Simulation summary

HSE06 gives NbWSi (Fmmm) a density of states within about 0.2 eV of the Fermi energy of 0.562 states/eV per atom.
LDA predicts that YAg₂In₄ (P4/mmm) (in the unit cell of ScAg₂In₄) has a density of states within about 0.2 eV of the Fermi energy of 0.352 states/eV per atom.
SCAN+rVV10 predicts that LaRhAs (I4₁md) has a density of states within about 0.2 eV of the Fermi energy of 0.528 states/eV per atom.
WC predicts that rock-salt scandium mononitride (Fm3̄m) has a density of states within about 0.2 eV of the Fermi energy of 0.028 states/eV per atom.
r2SCAN predicts that Zr₂Ni₂Sn (Cmmm) (biaxially strained by +1.5% in the (010) plane) has a density of states within about 0.2 eV of the Fermi energy of 0.614 states/eV per atom, an energy difference ΔE with respect to the unstrained lattice of 5.582 meV/atom and an average of the two in-plane principal stresses (tension taken as positive) of 3.302 GPa.
SCAN predicts that platinum digermanide (PtGe₂) (Fm3̄m) has a density of states within about 0.2 eV of the Fermi energy of 0.360 states/eV per atom and a Fermi velocity averaged over the Fermi surface of 7.782 10⁵ m/s.
MS1 predicts that CaScNi₂As₂ (P3̄m1) (in the unit cell of CaYNi₂As₂) has a density of states within about 0.2 eV of the Fermi energy of 0.517 states/eV per atom.
PBEsol predicts that Ta₄Nb₃W (P4/mmm) has a density of states within about 0.2 eV of the Fermi energy of 1.248 states/eV per atom, a Voigt–Reuss–Hill shear modulus of 58.22 GPa, an aggregate Young's modulus Y (VRH) of 159.8 GPa, a C11 of 299.8 GPa, a C12 of 163.9 GPa and a C13 of 164.8 GPa.
HSE06 predicts that Mg₃CuS₃Se (Cm) (in the unit cell of Mg₃CdS₃Se) has a density of states within about 0.2 eV of the Fermi energy of 0.461 states/eV per atom.
PBEsol gives CaNiAlSi₂ (I4̄m2) (in the unit cell of CaPdAlSi₂) a density of states within about 0.2 eV of the Fermi energy of 0.258 states/eV per atom.
HSE06 gives LaAg₂Zn (R3̄m) (in the unit cell of SrAg₂Zn) a density of states within about 0.2 eV of the Fermi energy of 0.702 states/eV per atom and a Fermi velocity averaged over the Fermi surface of 4.854 10⁵ m/s.
SCAN predicts that LaRhIn₅ (P4/mmm) has a density of states within about 0.2 eV of the Fermi energy of 0.312 states/eV per atom.